Calculated properties

Calculations on monoclinic Mn6N (C2/m) with DFT-r2SCAN yield a total magnetic moment per atom of 0.0 μ_B/atom.
With DFT-r2SCAN, we obtain for tetragonal InPt7Si2 (I4/mmm) a total magnetic moment per atom of 0.0 μ_B/atom.